r²SCAN predicts that tetragonal Be1 S2 Se1 Zn2 in #119 has an atomic volume of 18.7 Å3/atom.
MACE-MPA-0 (machine-learned potential) gives monoclinic calcium metavanadate in #12 (+0.5% uniaxial strain along [001]) (remark: doubtful: it relaxed to a cell whose proportions differ from the given one's by over 8%) an atomic volume of 16.2 Å3/atom.
OFR2 predicts that tetragonal Cs1 O4 Rb2 Re1 in #82 (+0.8% biaxial strain in the (001) plane) has an atomic volume of 21.5 Å3/atom.
PET-OMat-S (machine-learned potential) gives orthorhombic ordered BaSe₀.₈Te₀.₂ in #71 an atomic volume of 38.8 Å3/atom.
EAM (force field) gives orthorhombic Co1 Pt2 in #71 an atomic volume of 13.6 Å3/atom.
PBEsol predicts that Rb2AuCuTe2 in P-6m2 has an atomic volume of 31.8 Å3/atom.
GAM gives monoclinic Cd3 S1 Se2 in #9 an atomic volume of 29.9 Å3/atom.
SevenNet-0 (machine-learned potential) gives tetragonal Mo1 Ni1 Ti1 in #107 an atomic volume of 14.2 Å3/atom.
rigid-ion Morse (force field) gives orthorhombic ordered Ge₀.₅Si₀.₅O₂ in #65 (at 9 GPa) an atomic volume of 8.6 Å3/atom.
PBEsol gives rhombohedral ordered GeS₀.₅Se₀.₂₅Te₀.₂₅ in #160 (remark: doubtful: the cell's symmetry or starting geometry may have kept it from a lower structure) an atomic volume of 21.2 Å3/atom.
LDA predicts that rhombohedral Cs1 I6 In2 La1 in #146 has an atomic volume of 45.5 Å3/atom.
r²SCAN gives rhombohedral C1 Ir1 V2 in #160 (+0.5% uniaxial strain along [11-20]) an atomic volume of 11.4 Å3/atom.
LDA predicts that tetragonal ordered Cd₀.₅Zn₀.₅Se in #115 (+1% biaxial strain in the (001) plane) has an atomic volume of 24.3 Å3/atom.
PBEsol predicts that rhombohedral ordered Mg₀.₄Cd₀.₆Se₀.₆Te₀.₄ in #160 (-3.6% uniaxial strain along [0001]) has an atomic volume of 29.4 Å3/atom.
PBEsol predicts that tetragonal O5 Sc2 Sr3 Te1 in #123 has an atomic volume of 16.9 Å3/atom.
PBEsol gives CsAuICl in Cm an atomic volume of 54.7 Å3/atom.